First-principles data

* HfCu (P4/nmm, tetragonal): GGA-PBEsol E_f -0.16 eV atom⁻¹
* Zr4MnFeZn2 (Pmma), 2 + 2 superlattice: SevenNet-l3i5 (machine-learned potential) E_f -0.27 eV atom⁻¹
* InNbO4 (Cmcm, orthorhombic): GGA-PBEsol E_f -2.20 eV atom⁻¹
* MnFeNi4Ga2 (P4/mmm, tetragonal): HSE (remark: doubtful: it includes the strain energy of another functional's geometry) E_f -0.39 eV atom⁻¹
* A15 Ta3Pt: PET-MAD-S 1.6 (machine-learned potential) E_f -0.36 eV atom⁻¹
* BaSrCaSnO (Pmm2), 2 + 2 superlattice: MACE-MPA-0+D3(BJ) (machine-learned potential) E_f -1.61 eV atom⁻¹
* Nb5V5Cr2 (Pmma, orthorhombic), 2 + 2 superlattice: optPBE-vdW (remark: doubtful: it includes the strain energy of another functional's geometry) E_f 0.05 eV atom⁻¹
* Ti3Pb (Pm-3n, cubic): LDA (remark: doubtful: it includes the strain energy of another functional's geometry) E_f -0.11 eV atom⁻¹
* TaTeSe3 (Ama2): HSE E_f -0.49 eV atom⁻¹
* Ag2BrI, sheet: SCAN (remark: doubtful: it includes the strain energy of another functional's geometry) E_f -0.40 eV atom⁻¹
* MnSnNi6 (P4/mmm, tetragonal), 1 + 1 superlattice: MACE-MPA-0 (machine-learned potential) E_f -0.14 eV atom⁻¹
* ordered In2Te0.5S0.5 (C2/m, monoclinic), 2 + 2 superlattice: MS-PBEl (remark: doubtful: it includes the strain energy of another functional's geometry) E_f -0.17 eV atom⁻¹
* KCuC2 (P42/mmc): HSE E_f 0.24 eV atom⁻¹
* LaV2Si2C (P4/mmm): WC (remark: doubtful: it includes the strain energy of another functional's geometry) E_f -0.65 eV atom⁻¹
* Sc2VPO8 (P2/c), 2 + 2 superlattice: GGA-PBEsol E_f -3.00 eV atom⁻¹
* MnCoSi (Pnma, orthorhombic): optPBE-vdW (remark: doubtful: it includes the strain energy of another functional's geometry) E_f -0.37 eV atom⁻¹
* TiRhCu2Ni2 (P-4m2), 2 + 2 superlattice: PET-OMat-S (machine-learned potential) E_f -0.22 eV atom⁻¹
* W2Ag2CuAl3 (P4mm, tetragonal): HSE E_f 0.32 eV atom⁻¹
* W2B (Pbcn, orthorhombic): OFR2 (remark: doubtful: it includes the strain energy of another functional's geometry) E_f -0.09 eV atom⁻¹; vs lab value: W2B (tetragonal, I4/mcm): formation enthalpy = -66.9 kJ/mol (298 K)
* Hf3Te2Se (R32): revTPSS (remark: doubtful: it includes the strain energy of another functional's geometry) E_f -0.90 eV atom⁻¹
* KAlSb (C2/m): PET-OMAD-S (machine-learned potential) E_f -0.30 eV atom⁻¹
* PtInSi (P4/nmm, tetragonal): SevenNet-l3i5 (machine-learned potential) E_f -0.47 eV atom⁻¹
* Rb2AgAuC4 (P-4m2, tetragonal), 2 + 2 superlattice: HSE E_f 0.26 eV atom⁻¹
* CoAlGe (P4/nmm): r²SCAN (remark: doubtful: it includes the strain energy of another functional's geometry) E_f -0.27 eV atom⁻¹